First-principles data

formula & system & method & remark & result \\
\hline
Si(111), with one OH on each top Si atom & ordered monolayer of the aminosilane C22H49NSi (O-H* + R-SiMe2(NMe2) → O-SiMe2R* + HNMe2, R = octadecyl), 3.13 molecules/nm², 2 per cell & BEEF-vdW on rev-vdW-DF2 geometries & this kind of calculation missed its lab check; such changes were mostly too negative & work function change upon coating (vacuum level shift, no band bending) -0.33 eV \\
clean rutile TiO2(110) & ordered monolayer of the thiol C6H6S (R-SH → RS* + H*, R = phenyl, H* on a surface anion), 2.61 molecules/nm², 1 per cell & rev-vdW-DF2 & this kind of calculation missed its lab check; sensitive to the slab's thickness; such changes were mostly too negative & work function change upon coating (vacuum level shift, no band bending) -0.55 eV \\
bare Ag(111) surface & ordered monolayer of C6H6O (R-OH → RO* + ½ H2, R = phenyl), 3.97 molecules/nm², 2 per cell & optB88-vdW on rev-vdW-DF2 geometries & this kind of calculation missed its lab check; such changes were mostly too negative; noisy by about 0.05 eV & overlayer-induced change in work function ΔW -0.03 eV \\
clean (-111) surface of monoclinic ZrO2 & ordered monolayer of the phosphonic acid C7H9O3P (R-PO(OH)2 → RPO3H* + H*, R = benzyl, H* on a surface anion), 4.51 molecules/nm², 2 per cell & optB88-vdW on rev-vdW-DF2 geometries & this kind of calculation missed its lab check; such changes were mostly too negative; a proton has passed between the heads, so the equation gives their average form & work function change upon coating (vacuum level shift, no band bending) -0.83 eV \\
pristine (110) face of RuO2 & ordered monolayer of the amine C6H7N (R-NH2 → RNH2*, R = phenyl), 2.55 molecules/nm², 1 per cell & BEEF-vdW on rev-vdW-DF2 geometries & this kind of calculation missed its lab check; r2SCAN+rVV10's magnetism here may be an artefact; such changes were mostly too negative; without spin, though the layer may be magnetic & overlayer-induced change in work function ΔW -1.41 eV \\
bare Rh(111) surface & ordered monolayer of the sulfonic acid C8H18O3S (R-SO3H → RSO3* + ½ H2, R = octyl), 3.22 molecules/nm², 1 per cell & r2SCAN+rVV10 on rev-vdW-DF2 geometries & this kind of calculation missed its lab check; such changes were mostly too negative & overlayer-induced change in work function ΔW -2.20 eV \\
bare Ti(0001) surface & ordered monolayer of the amine C4H11N (R-NH2 → RNH2*, R = butyl), 4.49 molecules/nm², 1 per cell & rev-vdW-DF2 & this kind of calculation missed its lab check; r2SCAN+rVV10's magnetism here may be an artefact; such changes were mostly too negative; without spin, though the layer may be magnetic & overlayer-induced change in work function ΔW -2.66 eV \\
bare Pt(111) surface & ordered monolayer of the alcohol C10H5F17O (R-OH → RO* + ½ H2, R = 1H,1H,2H,2H-perfluorodecyl), 2.5 molecules/nm², 1 per cell & r2SCAN+rVV10 on rev-vdW-DF2 geometries & this kind of calculation missed its lab check; such changes were mostly too negative & overlayer-induced change in work function ΔW 0.25 eV \\
4H-SiC(0001), with one OH on each top Si atom & ordered monolayer of the aminosilane C11H19NSi (O-H* + R-SiMe2(NMe2) → O-SiMe2R* + HNMe2, R = benzyl), 3.05 molecules per nm², 2 per cell & r2SCAN+rVV10 on rev-vdW-DF2 geometries & this kind of calculation missed its lab check; on the hexagonally stacked one of this polytype's two terraces; such changes were mostly too negative; the uncoated slab has two close forms, which differ in work function & work function change upon coating (vacuum level shift, no band bending) -0.15 eV \\
bare RuAl(110) & ordered monolayer of the phosphonic acid C10H6F17O3P (R-PO(OH)2 → RPO3H* + ½ H2, R = 1H,1H,2H,2H-perfluorodecyl), 3.19 molecules per nm², 2 per cell & r2SCAN+rVV10 on rev-vdW-DF2 geometries & this kind of calculation missed its lab check; r2SCAN+rVV10's magnetism here may be an artefact; such changes were mostly too negative & overlayer-induced change in work function ΔW -0.13 eV \\
pristine (110) face of NiAl & ordered monolayer of the thiol C11H24OS (R-SH → RS* + ½ H2, R = 11-hydroxyundecyl), 3.46 molecules/nm², 2 per cell & optB88-vdW on rev-vdW-DF2 geometries & this kind of calculation missed its lab check; such changes were mostly too negative; noisy by about 0.05 eV & overlayer-induced change in work function ΔW -1.45 eV \\
bare Nb(110) surface & ordered monolayer of the amine C12H27N (R-NH2 → RNH2*, R = dodecyl), 3.72 molecules/nm², 2 per cell & r2SCAN+rVV10 on rev-vdW-DF2 geometries & this kind of calculation missed its lab check; such changes were mostly too negative & overlayer-induced change in work function ΔW -2.48 eV \\
bare Al(111) & ordered monolayer of the carboxylic acid C5H10O2 (R-COOH → RCOO* + ½ H2, R = butyl), 4.84 molecules per nm², 1 per cell & r2SCAN+rVV10 on rev-vdW-DF2 geometries & this kind of calculation missed its lab check; such changes were mostly too negative; a thicker slab binds a little more weakly & overlayer-induced change in work function ΔW -1.93 eV \\
bare Ir(111) & ordered monolayer of the phosphonic acid C18H39O3P (R-PO(OH)2 → RPO3* + H2, R = octadecyl), 4.49 molecules per nm², 2 per cell & BEEF-vdW on rev-vdW-DF2 geometries & this kind of calculation missed its lab check; such changes were mostly too negative & overlayer-induced change in work function ΔW -1.60 eV \\
pristine (100) face of TiN & ordered monolayer of the alkyne C20H38 (R-C≡CH → RCC* + ½ H2, R = octadecyl), 4.48 molecules/nm², 2 per cell & rev-vdW-DF2 & this kind of calculation missed its lab check; such changes were mostly too negative & overlayer-induced change in work function ΔW 0.63 eV \\
bare Ta(110) surface & ordered monolayer of the alcohol C8H18O (R-OH → RO* + ½ H2, R = octyl), 5.21 molecules/nm², 2 per cell & optB88-vdW on rev-vdW-DF2 geometries & this kind of calculation missed its lab check; such changes were mostly too negative; noisy by about 0.05 eV & overlayer-induced change in work function ΔW -2.60 eV \\